Computed values

Within DFT-r2SCAN, carbon on the oxygen site with added hydrogen near the interface of a-HfO₂ on a-In₂O₃ (2.3 Å into the amorphous In2O3 from interface 1) (remark: one site in one model; one charge is only metastable; the glass itself may hold the carrier; the passivant doesn't stay bonded at the defect; a nearby site is lower; a lower state of another sort isn't counted; includes a wider rearrangement of the stack; an unsure charge correction; its depth differs with its charge; the same calculation in HSE06 missed its lab check) is found to have a transition level above valence band of amorphous In2O3 (+7/+5) of 2.07 eV.